Simulation summary

| Compound | Case | Functional | Remark | Reaction free energy ΔG (T = 25 °C, p = 1 bar for each gas) [eV] | Reaction free energy ΔG (T = 400 °C, p = 1 bar for each gas) [eV] | Reaction free energy ΔG (T = 900 °C, p = 1 bar for each gas) [eV] |
|---|---|---|---|---|---|---|
| amorphous H₁₂Si₁₀₈ (a-Si:H, 10 at.% H) | reaction Si-Si + HBr → Si-Br + H-Si of one molecule with one Si-Si bond, for cleavage of one 2.43 Å bond selected for a low saddle-point energy, between the attacked Si (bonded to 4 Si) and the leaving Si (bonded to 4 Si, at 94°, 104° and 126° to the bond) | r2SCAN+rVV10 | this method missed its lab check on reaction energies; a learned potential made the glass; other bonds change too; some cells of the glass have a lower form | -0.09 | 0.44 | 1.12 |
| amorphous SiOCN network in which 11% of the atoms are hydrogen (simulation cell Si₄₀O₄₀N₁₈C₁₀H₁₄) | reaction Si-C + HBr → Si-Br + H-C of one molecule with one Si-C bond, one 1.98 Å Si–C bond selected for low transition-state and low product energies, attacked Si with 2 O, 1 N and 1 C neighbours, leaving C with 2 H and 2 Si neighbours at 97°, 109° and 140° to the bond | r2SCAN+rVV10 | this method missed its lab check on reaction energies; the glass is a bond-switching model | -2.08 | -1.53 | -0.81 |